{"formula": "a-InGaZnO4 (cooling rate 270 K/ps)", "case": "In atom (neighbours O at 2.02, 2.06, 2.12 and 2.13 Å; H at 2.06 Å; nearest metal Zn at 3.27 Å; 2.06 Å from the defect) at an O vacancy holding one H (charge 0; as H on metal; the missing O was bonded to 1 In, 1 Ga and 1 Zn; nearest metals Ga at 1.3 Å, Zn at 2.2 Å, In at 2.3 Å, In at 3.1 Å and Ga at 3.5 Å)", "xc": "r2SCAN meta-GGA", "remark": "a learned potential made the glass; it may ionize in a larger cell; this form is never the stable one in HSE06", "net s spin on the atom (in its PAW sphere) [electrons]": 0.009, "net p spin on the atom (in its PAW sphere) [electrons]": 0.011, "net d spin on the atom (in its PAW sphere) [electrons]": 0.006}
{"formula": "tetragonal MoSi2", "sg": "I4/mmm", "case": "0.2 atomic percent excess molybdenum", "xc": "RPBE + transition-state theory with r²SCAN vibrations", "remark": "the same calculation in r2SCAN missed its lab check on diffusion in compounds; a lower path may exist; may not be converged with the cell's size", "Arrhenius activation energy at 300 °C of the net-transport (not tracer) diffusivity of Mo (along c) [eV]": 2.92, "log10 of the net-transport (not tracer) diffusivity of Mo in cm²/s at 100 °C (along c)": -43.2, "log10 of the net-transport (not tracer) diffusivity of Mo in cm²/s at 300 °C (along c)": -29.4, "log10 of the net-transport (not tracer) diffusivity of Mo in cm²/s at 400 °C (along c)": -25.6}
{"formula": "monoclinic ZrO2", "sg": "P21/c", "case": "Pt on Zr's site, net spin 1 μB at charge -3 and 0 μB at charge -4, in a metastable form at charge -3", "xc": "HSE06 hybrid DFT", "remark": "it has rearranged away from the named sites; one charge is never the lowest (negative U); such energies were too low in their lab check", "vertical emission energy if radiative (electron capture at charge -3) [eV]": 0.24, "vertical photoionization energy (electron release from charge -4) [eV]": 2.91}
{"formula": "3-atom Ni cluster on the bare RuO2(110) surface", "case": "lowest-energy structure found, unreacted with the surface", "xc": "r²SCAN+rVV10", "remark": "this method missed its lab check; rests on an intact structure that is metastable against reacting with the surface; the slab's magnetism may be an artefact; a cluster changed between flat and heaped in this method", "binding energy per atom against isolated adatoms (positive if bound) [eV]": 0.54, "energy to detach one atom as an isolated adatom [eV]": 0.87, "energy per atom relative to the bulk metal [eV]": 0.94, "binding energy per atom against free atoms (positive if bound) [eV]": 3.91}